Calculated properties

Formula & Symmetry & System & Theory & Result \\
\hline
4H-carborundum & P63mc & oxygen-hydrogen pair (O_i–H_i), 4H polytype, charge +1, Cs symmetry, atom: the defect's H, with 1 C as neighbours & DFT (r2SCAN) & on-site force constant (stiffest axis, with all other atoms held) 32.0 eV/Å²; on-site force constant (middle axis, with all other atoms held) 8.18 eV/Å²; on-site force constant (softest axis, with all other atoms held) 3.98 eV/Å²; harmonic zero-point energy with H less that with D 97 meV \\
low quartz (silicon(IV) oxide) & - & nitrogen-germanium pair (N_O–Ge_Si), charge +1, C1 symmetry, atom: the defect's N, with 1 Si and 1 Ge as neighbours & DFT (r2SCAN) & on-site force constant (stiffest axis, with all other atoms held) 31.3 eV/Å²; on-site force constant (middle axis, with all other atoms held) 5.83 eV/Å²; on-site force constant (softest axis, with all other atoms held) 3.86 eV/Å² \\